Simulation summary

HfZr2Se3S3 (space group Cm, #8) | r2SCAN+D3(BJ) (remark: doubtful) | effective mass of electrons: 0.60 mₑ
Ti4C2SbP (space group P-6m2, #187), neutral phosphorus vacancy defect, 32-atom cell, from the pure elements | DFT-HSE06 (remark: doubtful: it includes the strain energy of another functional's geometry) | ΔEf: 2.77 eV
scheelite-type calcium tungsten oxide, (101) surface plane, 9.5 Å film | DFT-r2SCAN | E_surf: 0.70 J m⁻²
pyrite-type GeN2 (space group Pa-3) | HISS | calculated largest energy gap near the Fermi level: 4.624 eV | calculated energy gap between occupied and unoccupied states: 4.624 eV
ZrTaSi (zirconium tantalum silicide), (001)-oriented film, about 7 Å thick (on the ordered crystal's own axes), with Hf for the outermost Zr | DFT-PBEsol | average nearest-neighbor distance ⟨dNN⟩: 2.713 angstrom | thickness t measured between outermost atomic centres: 4.679 angstrom | distance from a substituent to the closest unsubstituted atom of the slab: 2.721 angstrom
Al3P2Sb (space group Imm2, #44), neutral phosphorus vacancy defect, 54-atom cell | DFT-r2SCAN (remark: doubtful) | total spin magnetic moment of the cell: 0.250 μ_B | largest single-site spin moment (m_max): 0.036 μ_B
intermetallic BaSrPt (space group P3m1, #156) | r2SCAN-L (remark: doubtful) | average Fermi velocity: 3.949 10⁵ m/s
ZrPd7As2 (space group I4/mmm) | PET-OMat-S (machine-learned potential) | lowest zone-center optical phonon frequency (negative if imaginary): 63.29 1/cm